Calculated properties

At the RPBE-D3(0) on r²SCAN+rVV10 geometries level, one F atom on defective freestanding ML 1H-WS₂ (single S vacancy in the top plane) (remark: r2SCAN+rVV10 missed the one such barrier measured; bonds of the sheet break open; the atom probably desorbs more easily than it passes; partly strain, at r2SCAN+rVV10's lattice constant) shows a top-to-bottom penetration barrier from the landing site of 6.05 eV and a penetration barrier from the landing site, approaching from below of 3.80 eV.
According to DFT-r2SCAN, MgZnO2 (Pmc21) with Si on 3.12% of the Zn sites (6.6×10²⁰ cm⁻³) (ordered alloy, periodic array of neutral dopants, at the undoped r2SCAN lattice) (remark: the same calculation in HSE06 missed its lab check) has a relative SOC correction to m_opt for the undoped host with rigid bands at the same electron concentration n of 0.0 %.
At the transition-state theory on RPBE with PBEsol's prefactor level, one Mn adatom at the triangular-microfaceted B step of the Pd(111) surface (remark: the same calculation in r2SCAN+rVV10 missed its lab check on barriers; the slab's magnetism may be an artefact) shows a per-path rate constant for adatom hopping on the terrace at 25 °C of 3.6e+10 s⁻¹ and a per-path rate constant for adatom hopping on the terrace at 100 °C of 8.3e+10 s⁻¹.
According to DFT-HSE06, the Wᵢ defect in CdMg₃Te₄ (P-43m) (ordered alloy) (remark: a lower state may be missing; a charge may not be stable; this method missed its lab check on levels) has a 0–0 transition energy for hole capture starting from charge state +1 of 1.48 eV, a Franck-Condon shift d_FC for capture of a hole by a center of charge +1 of 0.25 eV, a mean phonon energy ħω for hole capture at q = +1 of 27 meV, a Huang–Rhys factor (lower bound) for hole capture in the +1 charge state of 9.1, a classical NMP hole-capture barrier (initial charge state +1) of 1.53 eV and a luminescence peak if a centre of charge +1 captures a hole radiatively of 1.23 eV.
According to r²SCAN-D4//ωB97X-D3(BJ), the gas-phase abstraction Rh(MeCp)(chd) + H → Rh(cyclo[CH2CHCHCHCHCH])(MeCp) + H2 (chd: 1,3-cyclohexadiene) (remark: the same calculation in ωB97M-V missed its lab check on transition metals' reaction enthalpies) has a reaction enthalpy ΔH_r (298 K) of -94.3 kJ mol⁻¹.
According to CCSD(T)//ωB97X-D3(BJ), the gas-phase dissociative electron attachment e⁻ + Ru(MeCp)(NH2) → Ru(MeCp) + NH2⁻ (remark: not checked against measurements; some of this molecule's thresholds have a large triples correction) has a 0 K thermochemical threshold energy of 3.44 eV.
At the LAK on r²SCAN geometries level, an O atom (bonded to 2 In and 1 Zn at 2.00 to 2.12 Å) in amorphous phase of In-Ga-Zn-O with 3:2:1 cation stoichiometry (quenched structure 7, no defects) (remark: such values missed their lab check; a learned potential made the glass; the sign means little, as η is near 1) shows a ¹⁷O quadrupole coupling constant (C_Q) of -3.48 MHz.
At the r²SCAN+rVV10 with HSE06 band edges level, C on Al's site in GaAlSb2 (P-4m2) (an ordered alloy, in the growth that favours it most, with chemical potentials relative to the elements of 0 eV for C and -0.48 eV for Al) (remark: the defect may not keep this charge in a larger cell; not checked against measurements) shows a formation energy E_f of the defect with charge -2 for a Fermi level at the top of the valence band of 7.03 eV.
According to DFT-r2SCAN, polar orthorhombic HfO₂ (space group Pca2_1) with 3.12% of the cations replaced by Si and 3.12% by Ti (fully relaxed, one Hf₃₀SiTiO₆₄ SQS, uniform switching through the tetragonal P4_2/nmc structure) (remark: not checked against measurements; the tetragonal structure is distorted) has an energy barrier for polarization reversal of 45.7 meV per formula unit, an end-point energy difference of the switching path (final minus initial) at fixed dopant arrangement of 7.2 meV per formula unit and a switched charge density along c divided by two (P_s) of 46.8 μC cm⁻².
At the r²SCAN+rVV10 on rev-vdW-DF2 geometries level, an ordered monolayer of the thiol C6HF5S (R-SH → RS* + H*, R = pentafluorophenyl, H* on a surface anion) on bare rutile TiO2(110) (2.09 molecules per nm², 2 per cell) (remark: not checked against measurements; sensitive to the slab's thickness) shows a monolayer formation energy per molecule from the uncoated substrate and the vapor (negative values favorable) of -1.57 eV.
According to r²SCAN on r²SCAN+rVV10 geometries, an Al atom (bonded to 2 C, and to F of the surface) of intact adsorbed AlEt3 on fluorinated monoclinic HfO2(-111), with 18.3 F per nm² (coverage 0.76 per nm²) (remark: the surface is metastable, as it has a lower form; partly dissociated, with a bond stretched by over 18%; a bond of the surface opens) has a ground-state Bader charge of Al of 2.29 e, a final-state Bader charge of Al, including the core-hole charge of 2.28 e and an adsorbate's uptake of Bader electrons in response to core ionisation (overstates the charge transfer) of 0.20.
According to r²SCAN ΔSCF on r²SCAN+rVV10 geometries, an N atom (bonded to 2 C and Si, and to Al of the surface) of intact adsorbed SiH3(NiPr2) on bare AlN(10-10) (coverage 1.08 per nm²) (remark: its lab check passed, but had no case like this; at best metastable, as a reacted form is lower) has a N 1s core-level binding energy (CLBE, from the surface's pre-adsorption vacuum level, aligned to one measured peak) of 404.83 eV, a nitrogen 1s core-electron binding energy shift (ΔCEBE) from the same level in the substrate of 3.72 eV, an initial-state N 1s chemical shift referenced to the substrate signal of 3.40 eV and a N 1s XPS shift due to final-state effects, measured from the substrate's own peak of 0.32 eV.
At the HSE06 on r²SCAN geometries level, an O atom (bonded to 1 In, 1 Ga and 1 Zn; 3.99 Å from the defect) at an O vacancy holding two H (charge +2; as one H on metal and a hydroxyl; the missing O was bonded to 2 In and 2 Zn; nearest metals In at 2.1 Å, In at 2.2 Å, Zn at 2.6 Å, Zn at 3.1 Å and Zn at 3.2 Å) in amorphous phase of In-Ga-Zn-O with 2:1:3 cation stoichiometry (remark: such values missed their lab check; a learned potential made the glass) shows a ¹⁷O quadrupole coupling constant (C_Q) of 5.89 MHz.
At the r²SCAN+rVV10 with HSE06 band edges level, Rh on Ge's site in Ge4Se3S (P-1) (an ordered alloy, on the 2i site with 1 S + 2 Se neighbours at a mean 2.53 Å, in the growth that favours it most, with chemical potentials relative to the elements of -1.61 eV for Rh and 0 eV for Ge) (remark: a lower state may be missing; not checked against measurements) shows a formation energy E_f of the defect with charge 0 for a Fermi level at the top of the valence band of 2.05 eV, a formation energy E_f of the defect with charge -1 for a Fermi level at the top of the valence band of 2.79 eV and a defect formation energy with E_F halfway between the VBM and CBM of 2.05 eV.
According to rev-vdW-DF2, the band of the O-H stretch of weakly hydrogen-bonded OH bonded to Ga and In (one mode per cell) at the reacting site after the step O-H* + Si(OEt)4 → O-Si(OEt)3* + EtOH on amorphous InGaZnO₄ surface model (OH coverage = 6.9 nm⁻²) (lateral cell size 1.2 nm²) (remark: not checked against measurements; one small patch, and a learned potential made the glass; the product may have lower forms) has an infrared band strength per cell for out-of-plane polarisation of 22 km/mol.
According to r²SCAN-D4/SMD//B3LYP-D4, the Sc–O bond-breaking reaction between OH⁻ and Sc(OH)₂(H₂O)-OSi(OH)₃ (scandium silicate in the cluster approximation) under aqueous conditions (explicit solvation by 3 extra waters, 1 molar etchant, hydrolytic mechanism) (remark: this method missed its lab check; the change with temperature is unreliable; the metal has fewer neighbors than in many solids, so may react far more easily than its film; the metal may hold too few waters; ωB97M-V's barriers on metals are below measured ones; forms with a further bridge, which can be much lower, were left out) has a log10 of the pseudo-first-order Eyring rate constant per bond in s⁻¹ at 80 °C and 1 mol/L etchant of 7.1.
At the r²SCAN+rVV10 level, tetragonal (P42/nmc) ZrO₂ with N on 3.12% and Cl on 3.12% of the anion sites (no applied stress or strain, modeled with a Zr₃₂O₆₀N₂Cl₂ cell) (remark: this method missed its lab check; the tetragonal cell is distorted, and is tetragonal only on average) shows an energy difference from the polar Pca2_1 phase, E − E(Pca2_1) of 29.0 meV per formula unit.
At the RPBE//rev-vdW-DF2 level, the reaction Pt(CH3)2(CO)2(g) + 2 (CH3)2NNH2(g) → Pt(s) + 2 CH3NCH2(g) + 2 HCN(g) + 2 CO(g) + 5 H2(g) (remark: this method missed its lab check, putting depositions too far uphill) shows a reaction energy without zero-point or thermal corrections of 4.52 eV, a Gibbs reaction energy at 200 °C, all gases at 1 bar each of -1.94 eV, a Gibbs reaction energy at 300 °C, all gases at 1 bar each of -3.01 eV and a Gibbs reaction energy at 400 °C, all gases at 1 bar each of -4.08 eV.
According to r²SCAN+rVV10, polar orthorhombic ZrO₂ (space group Pca2_1) with 6.25% of the cations replaced by Zn and 6.25% by W (0 GPa, Zr₂₈Zn₂W₂O₆₄ quasirandom supercell, single configuration) has a density ρ of 6.297 g/cc and an effective frequency of the polar phonons of 295 cm⁻¹.
According to HISS, a Si vacancy defect near the (111) Si/SiO₂ interface (at a depth of 3.8 Å in the Si from interface 2, site bound to 4 Si, Fermi energy at the Si valence band edge, Si as reference state) (remark: one site in one model; a nearby site is lower; a lower state of another sort isn't counted; includes a wider rearrangement of the stack; the defect moves or rebonds away from this site; not checked against measurements) has a formation energy (q = 0) of 3.98 eV.
At the r²SCAN molecular dynamics level, one impact of a neutral 35 eV Ar atom on clean (110) surface of tungsten (incidence: normal, aim offset: 0.1 Å from center of widest top-layer gap, impact parameters: 1.57 Å (W, top) and 1.73 Å (W, top), slab: 0 K, depth origin: highest host atom (negative = above)) (remark: one trajectory, not a mean) shows a slab KE at t = 697 fs of 6.04 eV.
At the r²SCAN molecular dynamics level, one impact of a neutral 25 eV F atom on clean (111) surface of copper (projectile launched perpendicular to the surface, aimed to miss one top-layer copper atom by 0.71 Å and another by 1.90 Å, 0 K target, depths taken from the highest host atom, negative above it) (remark: one trajectory, not a mean) shows a potential energy change ΔV at 23.3 fs along the trajectory of 4.14 eV, a potential energy change ΔV at 29.8 fs along the trajectory of 0.97 eV, a potential energy change ΔV at 41.6 fs along the trajectory of 3.32 eV, a potential energy change ΔV at 53.7 fs along the trajectory of 5.85 eV, a potential energy change ΔV at 66.5 fs along the trajectory of 7.78 eV and a potential energy change ΔV at 80 fs along the trajectory of 9.09 eV.
At the harmonic transition-state theory on RPBE//rev-vdW-DF2 level, the reaction NiCp(NO)* → Ni(NO)* + (Cp)* on Ni/Si-terminated NiSi(111) precovered with 7.8 Ni per nm² (1.16 nm² cell) (remark: may be too fast, as any rise to the separated fragments isn't counted) shows a decadic logarithm of the forward rate coefficient in s⁻¹ at 200 °C of 9.8, a decadic logarithm of the forward rate coefficient in s⁻¹ at 300 °C of 10.3, a decadic logarithm of the forward rate coefficient in s⁻¹ at 400 °C of 10.7 and a log10 of the reaction probability per incident gas molecule at 300 °C of 0.0.
At the ωB97M-V//r²SCAN+rVV10 level, AsH₃ on GaN(0001) terminated by a 3:1 mix of NH₂ and NH₃ on the top Ga atoms (0.95 intact molecules per nm²) (remark: not checked against measurements; the slab has an unscreened polarization field) shows an electronic adsorption energy ΔE_ads, exothermic negative of -0.24 eV.